Simulation summary

1. aqueous-phase scission of the titanium–oxygen bond in Ti(OH)3-OTi(OH)3 (a molecular model for TiO2) by the F⁻ ion, explicit solvation by 6 further H2O, 1 mol dm⁻³ etchant, mechanism in which the metal first coordinates the new ligand: ωB97M-V/SMD//B3LYP-D4 (remark: this method missed its lab check; includes the metal's uptake of water; the metal may hold too few waters; forms with a further bridge, which can be much lower, were left out) electronic energy of the entrance-channel complex relative to the separated-reactant asymptote -94.3 kJ/mol, electronic energy of the first transition state (Ti-F bond formation) relative to the separated reactants -84.2 kJ/mol, electronic energy ΔE of the intact-bond intermediate with a new non-aqua ligand on the metal, measured from the isolated reactants -120.2 kJ/mol, relative electronic energy of TS2 (Ti-O scission, separated reactants as zero) -81.4 kJ/mol, electronic energy of the exit-channel complex relative to the separated-reactant asymptote -93.2 kJ/mol
2. bond-breaking attack by aqueous OH⁻, with N(CH3)4⁺ present, on the Si–C bond of the low-k SiOCH model cluster Si(OH)F2–CH3, 1 M pre-complexed etchant, +3 explicit H2O, associative route: ωB97M-V/SMD//B3LYP-D4 (remark: this method missed its lab check) electronic energy of the entrance-channel complex relative to the separated-reactant asymptote -92.6 kJ/mol, relative electronic energy of TS1 (Si–O formation and 2 H transfers, separated reactants taken as zero) -38.5 kJ/mol, ΔE_elec of the intermediate (adduct) vs. separated reactants -105.7 kJ/mol, ΔE(TS2, Si–C cleavage + H transfer) vs. separated reactants 50.6 kJ/mol, electronic energy of the exit-channel complex relative to the separated-reactant asymptote -208.2 kJ/mol
3. aqueous cleavage of the Si-H bond of Si(CH3)3-H (a cluster model of hydrogen-rich SiC or SiCO) by F⁻, microsolvated by 3 extra waters, 1 mol/L etchant, associative route: ωB97M-V/SMD//B3LYP-D4 (remark: this method missed its lab check) electronic energy of the entrance-channel complex relative to the separated-reactant asymptote -24.1 kJ/mol, electronic energy of the first transition state (Si-F bond formation) relative to the separated reactants 37.8 kJ/mol, electronic energy of INT1 (adduct) relative to the isolated reactants 33.5 kJ/mol, relative electronic energy of TS2 (Si-H scission, separated reactants as zero) 52.9 kJ/mol, electronic energy ΔE of intermediate 2 (after bond scission, with a new group bound to the centre) referenced to the free reactants 33.5 kJ/mol, electronic energy of TS3 (H transfer) relative to the separated reactants 50.8 kJ/mol
4. Si–N bond cleavage in Si(NHSiH3)2(NH2)-NH2 (a silicon nitride cluster model) by HF2⁻ with NH4⁺ in aqueous solution, 1 M pre-complexed etchant, +3 explicit H2O, associative route: ωB97M-V/SMD//B3LYP-D4 (remark: this method missed its lab check) electronic energy of the entrance-channel complex relative to the separated-reactant asymptote -58.2 kJ/mol, electronic energy of the first transition state (Si-F bond formation) relative to the separated reactants -53.8 kJ/mol, ΔE_elec of the intermediate (adduct) vs. separated reactants -116.2 kJ/mol, relative electronic energy of TS2 (Si-N scission, separated reactants as zero) -80.1 kJ/mol, electronic energy of the exit-channel complex relative to the separated-reactant asymptote -140.9 kJ/mol